First-principles data

DFT-PBE gives Cd3 Hg1 Mg2 Te6 (space group Cm) (+3% biaxial strain in the (100) plane, other dimensions held) an electron band mass of 0.07 m0.
SCAN predicts that Ge1 O8 Si3 (space group P312) has an electron band mass of 0.68 m0.
DFT-PBEsol gives K2 Nb1 O6 Ta1 (space group P4/mmm) (at 2 GPa) (remark: doubtful) an electron band mass of 0.39 m0.
DFT-r2SCAN gives 6H-SiC (space group P63mc) an electron band mass of 0.49 m0. Experiment gives it an electron mass of 0.61 m_e (6H).
DFT-PBEsol gives S2 Se2 Te1 Zn5 (space group I-4m2) an electron band mass of 0.11 m0.
DFT-PBEsol predicts that Al1 Ga3 In2 N6 (space group Cm) (-1.5% biaxial strain in the (100) plane) has an electron band mass of 0.11 m0.
DFT-PBE gives Ag1 Hf2 Ir1 Sn2 (space group R3m) (+1.6% uniaxial strain along [1-100]) (remark: doubtful) an electron band mass of 0.42 m0.
DFT-PBEsol predicts that BaPbHf2O6 (space group Amm2) has an electron band mass of 0.93 m0.
DFT-PBEsol predicts that barium yttrium niobate (space group Fm-3m) (-2% biaxial strain in the (111) plane) has an electron band mass of 0.62 m0.
DFT (LDA) gives Ge2 Sb1 Sc1 Te5 (space group P3m1) (-1.2% biaxial strain in the (0001) plane) (remark: doubtful: the gap is so narrow that the bands may be inverted) an electron band mass of 0.47 m0.
DFT-PBE gives Cs1 La1 O6 Zr2 (space group Amm2) (remark: doubtful) an electron band mass of 0.80 m0.
DFT (LDA) gives Hf4SO7 (space group P1) (remark: doubtful) an electron band mass of 2.42 m0.
DFT-PBE predicts that Br1 Cl1 Cs2 (space group C2/m) has an electron band mass of 0.41 m0.
DFT-r2SCAN gives NaMnBi (space group P4/nmm) (-1.5% biaxial strain in the (110) plane) (remark: doubtful: the result may have an error that comes from the set-up or the analysis) an electron band mass of 1.05 m0.
DFT-PBE gives zinc-blende CdTe (space group F-43m) an electron band mass of 0.06 m0. In experiments on it, the electron mass is 0.096 m_e (zincblende, 298 K).
GLLB-SC predicts that Ga1 In3 N4 (space group C2/m) has an electron band mass of 0.10 m0.
DFT (LDA) gives Cd2 S6 Se1 Te1 Zn6 (space group Pm) (+1% biaxial strain in the (100) plane) an electron band mass of 0.11 m0.
DFT-PBEsol predicts that Al2 Ga1 In2 P5 (space group Imm2) (remark: doubtful) has an electron band mass of 0.38 m0.
GLLB-SC predicts that Li8SiGeO8 (space group Amm2) (-0.8% uniaxial strain along [010]) has an electron band mass of 0.72 m0.
DFT-PBEsol predicts that tantalum(V) oxide (space group Pmm2) (+3.6% biaxial strain in the (001) plane) has an electron band mass of 0.54 m0.
mBJ gives Bi2 In1 O6 Sc1 (space group R-3) an electron band mass of 0.60 m0.
DFT (LDA) gives γ-Ge3N4 (space group Fd-3m) (+2% uniaxial strain along [110]) an electron band mass of 0.22 m0.
DFT-r2SCAN predicts that Hf2 O10 Zr3 (space group I4/mmm) has an electron band mass of 0.84 m0.
GLLB-SC gives Bi3 Ge1 Sb1 Te7 (space group P3m1) (at 1 GPa) an electron band mass of 0.13 m0.
DFT (LDA) gives Cd2 Mg1 Te5 Zn2 (space group Imm2) (-1% biaxial strain in the (001) plane) an electron band mass of 0.09 m0.
DFT-PBEsol predicts that Ge1 Hf1 O8 Si2 (space group P3m1) (at 1.5 GPa) has an electron band mass of 0.64 m0.
GLLB-SC predicts that yttrium orthoscandate (space group P6_3/mmc) (+1.6% uniaxial strain along [1-100]) has an electron band mass of 1.02 m0.
DFT-PBE predicts that As1 Nb1 O10 Ta2 (space group Amm2) (remark: doubtful) has an electron band mass of 1.77 m0.
rev-vdW-DF2 predicts that bismuth tribromide (space group P6_322) has an electron band mass of 0.57 m0.
DFT-r2SCAN gives Ba1 O6 Sn1 Zr2 (space group Pmm2) (+1% biaxial strain in the (001) plane, other dimensions held) an electron band mass of 0.87 m0.
DFT-PBEsol gives Cs1 Cu1 Na2 Te2 (space group P4mm) an electron band mass of 0.13 m0.
DFT-PBEsol predicts that Hf1 O6 Sr2 Zr1 (space group P4/mmm) (at 10 GPa) has an electron band mass of 0.46 m0.